monoclinic ZrO2 (P21/c), Si on Zr's site next to a vacancy of Zr, charge -4, C1 symmetry by HSE06 at r2SCAN's lattice => mean Si–O distance (defect Si to 2 O neighbours) 1.580 Å
cubic Y2O3 (Ia-3), Hf on Y's site next to Si on Y's site, charge -2, C1 symmetry by r²SCAN => mean Si–O distance (defect Si to 2 O neighbours) 1.781 Å, total spin magnetic moment 0 Bohr magnetons